Simulation summary

Calculations on SnGe2SeTe2 (Cm, monoclinic) (under uniaxial strain of -0.75% in the [010] direction) with r2SCAN meta-GGA yield a calculated minimum direct band gap of 0.585 eV. With HSE06 hybrid DFT, we obtain for MgCdHg2Se4 (I-42m, tetragonal) a calculated minimum direct band gap of 1.108 eV. With r2SCAN meta-GGA, we obtain for Cs2Ag2HfSe4 (C222, orthorhombic) a calculated minimum direct band gap of 2.688 eV. With B1WC, we obtain for CsGeBiI6 (P312, trigonal) a calculated minimum direct band gap of 3.329 eV. With rSCAN, we obtain for ordered Sn0.25Ge0.125Si0.625 (Amm2, orthorhombic) a calculated minimum direct band gap of 0.454 eV. Calculations on C8H8O2Se2 (P-1) with PBEsol+D3(BJ) yield a calculated minimum direct band gap of 1.182 eV. Calculations on Ge6Se5Te (C2/m, monoclinic) with GW (G0W0 from r2SCAN) (remark: doubtful: the gap is so narrow that the bands may be crossed or inverted) yield a calculated minimum direct band gap of 0.094 eV. With HSE06 hybrid DFT, we obtain for Mg2ZnHgSe4 (Cm, monoclinic) (under uniaxial strain of +2% in the [100] direction) a calculated minimum direct band gap of 1.898 eV, an elastic strain energy of 2.152 meV atom⁻¹ and a stress along the uniaxial loading direction (positive for tension) of 1.332 GPa. With HSE06 hybrid DFT, we obtain for CdI3 (C2, monoclinic) ((100)-plane biaxial strain: +1.6%) a calculated minimum direct band gap of 2.881 eV and a median photon energy hν for optical transitions of 6.299 eV. With HSE06 hybrid DFT, we obtain for Ag5PO4Te (P4/nmm, tetragonal) a calculated minimum direct band gap of 1.727 eV. Calculations on MgCd5S3Te3 (P3m1, trigonal) with HSE06 hybrid DFT yield a calculated minimum direct band gap of 0.970 eV. With HSE06+D3(BJ), we obtain for C18H4Cl4As4S4 (P-1, triclinic) a calculated minimum direct band gap of 1.607 eV.